{"formula": "O13Re2S2", "sg": "Pba2", "xc": "HSE06", "theoretical band gap [eV]": 4.0}
{"formula": "Br3NSmTb", "sg": "C2/m", "xc": "HSE06", "remark": "4f levels left out", "theoretical band gap [eV]": 2.7}
{"formula": "CuKO2Pd", "sg": "Imma", "xc": "HSE06", "theoretical band gap [eV]": 2.7}
{"formula": "Cs3YSc2Se6", "sg": "C2/m", "xc": "HSE06", "theoretical band gap [eV]": 2.3}
{"formula": "As6Ba4Cd3Li2", "sg": "Cmcm", "xc": "HSE06", "theoretical band gap [eV]": 1.0}
{"formula": "Cs2F12KSc3", "sg": "R-3m", "xc": "r2SCAN", "theoretical band gap [eV]": 7.0}
{"formula": "pyrochlore Er2Mn2O7", "xc": "HSE06", "remark": "4f levels left out", "theoretical band gap [eV]": 2.7}
{"formula": "Fe2NiP2Ru", "sg": "Pmc2_1", "xc": "HSE06", "theoretical band gap [eV]": 0.0}
{"formula": "Ni5PdPt6", "sg": "Immm", "xc": "HSE06", "theoretical band gap [eV]": 0.0}
{"formula": "Ce3K3O8Pu", "sg": "R-3m", "xc": "HSE06", "theoretical band gap [eV]": 2.0}
{"formula": "BaLuCuFeO5", "sg": "P4mm", "xc": "HSE06", "theoretical band gap [eV]": 2.7}
{"formula": "C14H10O5", "sg": "P-1", "xc": "HSE06", "theoretical band gap [eV]": 4.0}